Within r2SCAN, Ag2CaBaP2 (P-3m1, #164) is found to have a mean Bader basin volume V_Bader of Ba of 26.5 Å^3, a mean Bader basin volume V_Bader of Ca of 13.6 Å^3, a mean Bader basin volume V_Bader of Ag of 22.3 Å^3 and a mean Bader basin volume V_Bader of P of 27.6 Å^3.